DFT results

With DFT (r2SCAN), we obtain for the (10-10) surface of Mn5Ge3 [P63/mcm] a surface formation energy of 1.38 J m-2.
With r²SCAN+rVV10, we obtain for a Mg (0001)/Ba₂ZrS₄ (001) stack a shortest interatomic distance across the interface of 2.50 Å and an interfacial dipole shift of 1.02 eV.
Calculations on orthorhombic N₂SiZn [Pna2₁, orthorhombic] with DFT (r2SCAN) yield a G-modulus of 127 GPa and an elastic modulus (E) of 318 GPa.
Calculations on monolayer MoSSe (Se side down) on Tl(10-10) with r²SCAN+rVV10 with HSE06 band edges (remark: this method failed a lab check: a barrier's change between two contacts, against spectra) yield an n-type Schottky barrier of 0.484 eV and a p-type Schottky barrier of 1.46 eV.
With r²SCAN+rVV10, we obtain for a Zr (101̄0)/monoclinic HfZrO₄ (001) [ferroelectric hafnia (100)] stack (remark: this method failed a lab check: work of separation) a work of separation W_sep of 2.64 J m-2.
With r²SCAN+rVV10, we obtain for Fm-3m Ag(110) on Pnma PrScO3(100), fit 2 (remark: this method failed a lab check: work of separation) a work of separation W_sep of 1.02 J m-2.
With r²SCAN+rVV10 with HSE06 band edges, we obtain for the Pd (001)/YVO₄ (100) interface an n-type Schottky barrier of 0.776 eV.
Calculations on LaSi on Cd2SeTe(001) with DFT (r2SCAN) yield an interface energy per unit area of -1.12 J m-2.